The etch reaction AlF3(s) + C2H6(g) → AlF2(C2H5)(g) + HF(g) of bulk AlF3 (R-3c) was studied in RPBE//r²SCAN+rVV10 (remark: only r2SCAN+rVV10 has a lab check's verdict), where its ΔE_overall per atom removed equals 3.56 eV.

Within r²SCAN+rVV10, the reaction Al* + 3 F* + 3 Si(CH3)3(OCH3)(g) → Al vacancy + Al(OCH3)3(g) + 3 SiF(CH3)3(g) at a top Al atom (originally bonded to 3 O and 3 F) on fluorinated α-Al₂O₃(0001) with 15.3×10¹⁴ F/cm² (1.37 nm² surface cell) (remark: this method missed its lab check on which materials etch) is found to have a ΔE_overall per atom removed of 4.78 eV.